Calculated properties

Crystal & Space group & Case & Theory & Theoretical energy gap [eV] & measured \\
\hline
lithium lutetium ruthenium oxide (LiLu$_2$RuO$_6$) & P2$_1$/c, #14 & [010] axis strained uniaxially by -0.8% & HISS & 3.2 & - \\
Sn$_2$HfSiO$_8$ & Cmmm, #65 & - & B1WC & 3.8 & - \\
intermetallic TaTi$_2$W$_3$ & Amm2, #38 & - & HSE06 & 0.0 & - \\
B4 zinc oxide & - & - & GLLB-SC & 2.3 & band gap 3.37 eV (wurtzite, bulk) \\
BeInAlTeSe$_3$ & P1, #1 & external pressure of 3 GPa & r²SCAN & 1.9 & - \\
strontium magnesium telluride (SrMgTe$_2$) & R$\bar{3}$m, #166 & - & HSE06 & 2.5 & - \\
HfSn$_2$GeO$_8$ & Cmm2, #35 & - & HSE06 & 3.7 & - \\
RhSn2 & I4/mcm & +3% biaxial strain in the (110) plane & HSE06 & 0.0 & unstrained RhSn2 (C16, I4/mcm): band gap 0 eV (a metal, no gap) \\
scandium gallium oxide (Sc$_3$GaO) & Pm$\bar{3}$m, #221 & constrained to the Sc$_3$AlO lattice & r²SCAN & 0.0 & - \\
Nb5Cr & Cmmm & - & LDA & 0.0 & - \\
titanium palladium silicide (TiPdSi) & P$\bar{6}$2m, #189 & - & HSE06 & 0.0 & - \\
LaLuCu$_2$O$_2$Te$_2$ & P4mm, #99 & - & vdW-DF-cx & 1.1 & - \\
sodium lead mercury chloride (Na$_2$PbHgCl$_6$) & R3, #146 & [1$\bar{1}$00] axis strained uniaxially by +0.75% & HSEsol+SOC & 3.1 & - \\
intermetallic InZrAg & P6$_3$/mmc, #194 & constrained to the MgZrAg lattice & HSE06 & 0.0 & - \\
CaTlSbBr2Cl4 & C2 & - & PBEsol & 2.8 & - \\
BaSrNF & R3m, #160 & - & HSEsol & 2.7 & - \\